Task: estimate the r2SCAN+rVV10 result for the reaction Hf-O + NH3 → Hf-NH2 + H-O of one molecule with one Hf-O bond in amorphous-phase HfO$_2$ (at one 3.55 Å bond picked for a low transition state, with the attacked Hf bonded to 6 O, and the leaving O to 3 Hf at angles of 85°, 95° and 126° to the bond, before the molecule comes) (remark: a learned potential made the glass).
Answer: Bader charge of the attacked Hf 2.64 e and Bader charge of the leaving O -1.32 e

Q: What does r2SCAN+rVV10 give for the reaction Hf-N + NH3 → Hf-NH2 + H-N of one molecule with one Hf-N bond in amorphous Hf2Si2O5N2 (at one 2.01 Å bond picked for a low transition state and for a low product, with the attacked Hf bonded to 4 O and 2 N, and the leaving N to 2 Si and 1 Hf at angles of 121° and 138° to the bond, in the product) (remark: a learned potential made the glass; other bonds change too; the attacked bond doesn't fully break)?
A: The Bader charge of the attacked Hf is 2.62 e, the Bader charge of the leaving N is -1.95 e, the Bader charge of the molecule's N is -1.42 e and the Bader charge of the transferred H is 0.45 e.

Task: estimate the r2SCAN+rVV10 result for the reaction Hf-O + HCl → Hf-Cl + H-O of one molecule with one Hf-O bond in amorphous-phase HfSiO$_4$ (at one 1.99 Å bond picked for a low transition state, with the attacked Hf bonded to 5 O, and the leaving O to 1 Si and 1 Hf at an angle of 109° to the bond, before the molecule comes) (remark: a learned potential made the glass).
Answer: Bader charge of the attacked Hf 2.59 e and Bader charge of the leaving O -1.46 e